Formula, Space group, System, Method, Remark, Result
decomposition of surface-bound O₂ to 2 surface-bound oxygen atoms on Ru(0001) already carrying 5.9 O per nm², -, supercell area of 1.02 nm², optB88-vdW//rev-vdW-DF2, "the same calculation in rev-vdW-DF2 missed its lab check on clean surfaces' barriers; any barrier to entering the layer is left out; no saddle, as the path falls straight to the products; the top lies below the separated reactants or products", E_max(proposed path) − E(gas-phase reactant) -2.01 eV
gas-phase dissociative ionization e⁻ + ZnCl2(NHMe2) → ZnCl(NHMe2)⁺ + Cl + 2 e⁻, -, -, PBE0-D3(BJ)//ωB97X-D3(BJ), not checked against measurements, thermodynamic threshold (T = 0 K) 10.47 eV
low-density a-InGaZnO₄ (ρ = 5.53 g/cm³), -, "O atom (bonded to 2 In and 2 Ga; 2.74 Å from the defect) at interstitial H (charge +1; as a hydroxyl; nearest metals In at 2.6 Å, In at 2.6 Å, Zn at 2.8 Å, Ga at 3.0 Å and Ga at 3.0 Å)", DFT-r2SCAN, "such values missed their lab check; a learned potential made the glass; the sign means little, as η is near 1", ¹⁷O quadrupolar coupling constant C_Q 2.52 MHz; electric-field-gradient (EFG) asymmetry η 0.93
gas-phase dissociation ZnMe(nPr) → Zn(nPr) + CH3, -, -, CCSD(T)//ωB97X-D3(BJ), not checked against measurements, energy required to break the bond at T = 0 K 3.15 eV
Ta₂Si, I4/mcm, -, r2SCAN with spin–orbit coupling + Boltzmann transport, the same calculation in r2SCAN missed its lab check, "electron-phonon resistivity at 373 K along [100] 59.0 μΩ·cm; electron-phonon resistivity at 373 K along [001] 37.8 μΩ·cm; phonon-limited electrical resistivity at 373 K, averaged over directions 49.7 μΩ·cm"
bcc Mo(001) / Si-terminated fluorite CoSi2(001) junction, -, "layers listed bottom to top, 13:9 commensurate supercell, up to 0.4% strain, close-packed directions misaligned by 34° between successive crystals", r2SCAN + Landauer transport, this method missed its lab check on sharp joins of pure metals; an idealized interface; it has moments that may be an artifact, RA 3.41 fΩ m²; R̄ (incident from bottom Mo) 81.9 %; average electron reflection probability on incidence from the upper CoSi₂ 70.9 %; conductance per area from the Landauer formula 0.2243 ×10¹⁵ S/m²
the gas-phase reaction AsEt2 → AsEt + Et, -, -, ωB97M(2)//PBE0-D3(BJ), -, bond dissociation energy at 298 K (as an enthalpy) 245.8 kJ/mol
Co_2 on unpassivated Ge(100) p(2×2) (buckled-dimer reconstruction), -, "best structure found, including reacted configurations", rev-vdW-DF2, "the same calculation in r2SCAN+rVV10 missed its lab check; an atom lies within the surface; it reacts with the surface, and a lower structure may well be missing", "binding energy per atom relative to isolated adatoms (positive = bound) 0.52 eV; energy per atom relative to the bulk metal 0.48 eV; E_bind per atom, free-atom reference (positive = stable) 4.69 eV"